First-principles data

[r2SCAN meta-GGA] intermetallic WMo3 (P2/m) (remark: metallic, and in good metals electrons carry most of the heat): electronic thermal conductivity from the Wiedemann–Franz law at room temperature = 130 W/m-K, Pugh ratio (K/G) = 2.11, longitudinal wave velocity = 6.11 km s⁻¹, shear sound velocity = 3.29 km s⁻¹, average sound velocity = 3.67 km s⁻¹, Debye temperature (Θ_D) = 437 K, minimum lattice thermal conductivity = 1.1 W/m-K
[r2SCAN meta-GGA] zirconium tungsten silicide ZrWSi (Pnma) (remark: metallic, and in good metals electrons carry most of the heat): electronic thermal conductivity from the Wiedemann–Franz law at room temperature = 24 W/m-K, Pugh ratio (K/G) = 1.74, longitudinal wave velocity = 5.95 km s⁻¹, shear sound velocity = 3.39 km s⁻¹, average sound velocity = 3.77 km s⁻¹, Debye temperature (Θ_D) = 438 K, minimum lattice thermal conductivity = 1.1 W/m-K
[r2SCAN meta-GGA] CrB-type VB (remark: metallic, and in good metals electrons carry most of the heat): electronic thermal conductivity from the Wiedemann–Franz law at room temperature = 73 W/m-K, Pugh ratio (K/G) = 1.16, longitudinal wave velocity = 10.4 km s⁻¹, shear sound velocity = 6.58 km s⁻¹, average sound velocity = 7.23 km s⁻¹, Debye temperature (Θ_D) = 1037 K, minimum lattice thermal conductivity = 3.0 W/m-K
[r2SCAN meta-GGA] LaAg5 (P6/mmm) (remark: metallic, and in good metals electrons carry most of the heat): κ_e at room temperature (Wiedemann–Franz, PBEsol) = 34 W/m-K, Pugh ratio (K/G) = 3.12, longitudinal wave velocity = 3.68 km s⁻¹, shear sound velocity = 1.74 km s⁻¹, average sound velocity = 1.96 km s⁻¹, Debye temperature (Θ_D) = 211 K, minimum lattice thermal conductivity = 0.52 W/m-K
[r2SCAN meta-GGA] intermetallic MoRu3 (Pmm2) (remark: metallic, and in good metals electrons carry most of the heat): electronic thermal conductivity from the Wiedemann–Franz law at room temperature = 44 W/m-K, Pugh ratio (K/G) = 1.85, longitudinal wave velocity = 6.79 km s⁻¹, shear sound velocity = 3.80 km s⁻¹, average sound velocity = 4.23 km s⁻¹, Debye temperature (Θ_D) = 523 K, minimum lattice thermal conductivity = 1.4 W/m-K
[r2SCAN meta-GGA] intermetallic CuAgAuZn (F-43m) (remark: metallic, and in good metals electrons carry most of the heat): electronic thermal conductivity from the Wiedemann–Franz law at room temperature = 130 W/m-K, Pugh ratio (K/G) = 5.42, longitudinal wave velocity = 3.72 km s⁻¹, shear sound velocity = 1.43 km s⁻¹, average sound velocity = 1.62 km s⁻¹, Debye temperature (Θ_D) = 196 K, minimum lattice thermal conductivity = 0.60 W/m-K
[r2SCAN meta-GGA] intermetallic ErNiGa4 (Cmcm) (remark: metallic, and in good metals electrons carry most of the heat): electronic thermal conductivity from the Wiedemann–Franz law at room temperature = 34 W/m-K, Pugh ratio (K/G) = 1.91, longitudinal wave velocity = 4.52 km s⁻¹, shear sound velocity = 2.51 km s⁻¹, average sound velocity = 2.79 km s⁻¹, Debye temperature (Θ_D) = 327 K, minimum lattice thermal conductivity = 0.82 W/m-K
[r2SCAN meta-GGA] intermetallic Cu2Al (Cmcm) (remark: metallic, and in good metals electrons carry most of the heat): electronic thermal conductivity from the Wiedemann–Franz law at room temperature = 150 W/m-K, Pugh ratio (K/G) = 2.90, longitudinal wave velocity = 5.55 km s⁻¹, shear sound velocity = 2.70 km s⁻¹, average sound velocity = 3.03 km s⁻¹, Debye temperature (Θ_D) = 391 K, minimum lattice thermal conductivity = 1.1 W/m-K
[r2SCAN meta-GGA] magnesium platinum aluminum silicide Mg3PtAl3Si2 (P-62m) (remark: metallic, and in good metals electrons carry most of the heat): electronic thermal conductivity from the Wiedemann–Franz law at room temperature = 62 W/m-K, Pugh ratio (K/G) = 1.82, longitudinal wave velocity = 6.12 km s⁻¹, shear sound velocity = 3.45 km s⁻¹, average sound velocity = 3.83 km s⁻¹, Debye temperature (Θ_D) = 443 K, minimum lattice thermal conductivity = 1.1 W/m-K
[r2SCAN meta-GGA] niobium germanide Nb10Ge7 (P-31m) (remark: metallic, and in good metals electrons carry most of the heat): electronic thermal conductivity from the Wiedemann–Franz law at room temperature = 8.6 W/m-K, Pugh ratio (K/G) = 1.93, longitudinal wave velocity = 6.12 km s⁻¹, shear sound velocity = 3.39 km s⁻¹, average sound velocity = 3.78 km s⁻¹, Debye temperature (Θ_D) = 440 K, minimum lattice thermal conductivity = 1.1 W/m-K
[r2SCAN meta-GGA] intermetallic V5W4 (P-3m1) (remark: metallic, and in good metals electrons carry most of the heat): electronic thermal conductivity from the Wiedemann–Franz law at room temperature = 59 W/m-K, Pugh ratio (K/G) = 5.31, longitudinal wave velocity = 4.91 km s⁻¹, shear sound velocity = 1.91 km s⁻¹, average sound velocity = 2.16 km s⁻¹, Debye temperature (Θ_D) = 265 K, minimum lattice thermal conductivity = 0.82 W/m-K
[r2SCAN meta-GGA] La2Ru3RhGe4 (P-4m2) (remark: metallic, and in good metals electrons carry most of the heat): electronic thermal conductivity from the Wiedemann–Franz law at room temperature = 29 W/m-K, Pugh ratio (K/G) = 1.77, longitudinal wave velocity = 5.02 km s⁻¹, shear sound velocity = 2.85 km s⁻¹, average sound velocity = 3.17 km s⁻¹, Debye temperature (Θ_D) = 354 K, minimum lattice thermal conductivity = 0.84 W/m-K
[r2SCAN meta-GGA] Nb2SiC (P6_3/mmc) (remark: metallic, and in good metals electrons carry most of the heat): electronic thermal conductivity from the Wiedemann–Franz law at room temperature = 39 W/m-K, Pugh ratio (K/G) = 1.84, longitudinal wave velocity = 7.44 km s⁻¹, shear sound velocity = 4.17 km s⁻¹, average sound velocity = 4.65 km s⁻¹, Debye temperature (Θ_D) = 575 K, minimum lattice thermal conductivity = 1.5 W/m-K
[r2SCAN meta-GGA] YRhAl5 (P4/mmm) (remark: metallic, and in good metals electrons carry most of the heat): electronic thermal conductivity from the Wiedemann–Franz law at room temperature = 65 W/m-K, Pugh ratio (K/G) = 1.40, longitudinal wave velocity = 6.79 km s⁻¹, shear sound velocity = 4.11 km s⁻¹, average sound velocity = 4.54 km s⁻¹, Debye temperature (Θ_D) = 516 K, minimum lattice thermal conductivity = 1.2 W/m-K
[r2SCAN+rVV10] tantalum telluride TaTe3 (Cmcm) (remark: metallic, and in good metals electrons carry most of the heat): electronic part of the thermal conductivity (WF law, r2SCAN, 300 K) = 12 W/m-K, Pugh ratio (K/G) = 1.53, longitudinal wave velocity = 3.00 km s⁻¹, shear sound velocity = 1.77 km s⁻¹, average sound velocity = 1.96 km s⁻¹, Debye temperature (Θ_D) = 195 K, minimum lattice thermal conductivity = 0.41 W/m-K
[r2SCAN meta-GGA] Hf4SiC2P (P-6m2) (remark: metallic, and in good metals electrons carry most of the heat): electronic thermal conductivity from the Wiedemann–Franz law at room temperature = 20 W/m-K, Pugh ratio (K/G) = 1.42, longitudinal wave velocity = 5.67 km s⁻¹, shear sound velocity = 3.41 km s⁻¹, average sound velocity = 3.77 km s⁻¹, Debye temperature (Θ_D) = 452 K, minimum lattice thermal conductivity = 1.1 W/m-K
[r2SCAN meta-GGA] ZrTiW4 (F-43m) (remark: metallic, and in good metals electrons carry most of the heat): electronic thermal conductivity from the Wiedemann–Franz law at room temperature = 63 W/m-K, Pugh ratio (K/G) = 2.39, longitudinal wave velocity = 5.07 km s⁻¹, shear sound velocity = 2.63 km s⁻¹, average sound velocity = 2.94 km s⁻¹, Debye temperature (Θ_D) = 335 K, minimum lattice thermal conductivity = 0.84 W/m-K
[r2SCAN meta-GGA] yttrium germanide YGe2 (Cmmm) (remark: metallic, and in good metals electrons carry most of the heat): electronic thermal conductivity from the Wiedemann–Franz law at room temperature = 13 W/m-K, Pugh ratio (K/G) = 2.40, longitudinal wave velocity = 4.41 km s⁻¹, shear sound velocity = 2.28 km s⁻¹, average sound velocity = 2.56 km s⁻¹, Debye temperature (Θ_D) = 274 K, minimum lattice thermal conductivity = 0.65 W/m-K
[r2SCAN meta-GGA] palladium sulfide Pd4S (P-42_1c) (remark: metallic, and in good metals electrons carry most of the heat): electronic thermal conductivity from the Wiedemann–Franz law at room temperature = 13 W/m-K, Pugh ratio (K/G) = 4.00, longitudinal wave velocity = 4.53 km s⁻¹, shear sound velocity = 1.96 km s⁻¹, average sound velocity = 2.21 km s⁻¹, Debye temperature (Θ_D) = 268 K, minimum lattice thermal conductivity = 0.78 W/m-K
[r2SCAN meta-GGA] NbW (Cmmm) (remark: metallic, and in good metals electrons carry most of the heat): electronic thermal conductivity from the Wiedemann–Franz law at room temperature = 140 W/m-K, Pugh ratio (K/G) = 3.18, longitudinal wave velocity = 5.02 km s⁻¹, shear sound velocity = 2.36 km s⁻¹, average sound velocity = 2.66 km s⁻¹, Debye temperature (Θ_D) = 309 K, minimum lattice thermal conductivity = 0.83 W/m-K
[r2SCAN meta-GGA] intermetallic Ti2TaMo2 (R-3m) (remark: metallic, and in good metals electrons carry most of the heat): electronic thermal conductivity from the Wiedemann–Franz law at room temperature = 16 W/m-K, Pugh ratio (K/G) = 2.82, longitudinal wave velocity = 5.35 km s⁻¹, shear sound velocity = 2.63 km s⁻¹, average sound velocity = 2.95 km s⁻¹, Debye temperature (Θ_D) = 346 K, minimum lattice thermal conductivity = 0.91 W/m-K
[r2SCAN meta-GGA] ScHfN2 (R-3m) (remark: metallic, and in good metals electrons carry most of the heat): electronic thermal conductivity from the Wiedemann–Franz law at room temperature = 67 W/m-K, Pugh ratio (K/G) = 1.31, longitudinal wave velocity = 7.35 km s⁻¹, shear sound velocity = 4.52 km s⁻¹, average sound velocity = 4.98 km s⁻¹, Debye temperature (Θ_D) = 658 K, minimum lattice thermal conductivity = 1.8 W/m-K
[r2SCAN meta-GGA] intermetallic CaY2Al9 (R-3m) (remark: metallic, and in good metals electrons carry most of the heat): electronic thermal conductivity from the Wiedemann–Franz law at room temperature = 22 W/m-K, Pugh ratio (K/G) = 2.14, longitudinal wave velocity = 6.21 km s⁻¹, shear sound velocity = 3.33 km s⁻¹, average sound velocity = 3.72 km s⁻¹, Debye temperature (Θ_D) = 410 K, minimum lattice thermal conductivity = 0.98 W/m-K
[r2SCAN meta-GGA] Sc3GeS2 (Immm) (remark: metallic, and in good metals electrons carry most of the heat): electronic thermal conductivity from the Wiedemann–Franz law at room temperature = 39 W/m-K, Pugh ratio (K/G) = 1.43, longitudinal wave velocity = 6.75 km s⁻¹, shear sound velocity = 4.06 km s⁻¹, average sound velocity = 4.49 km s⁻¹, Debye temperature (Θ_D) = 502 K, minimum lattice thermal conductivity = 1.2 W/m-K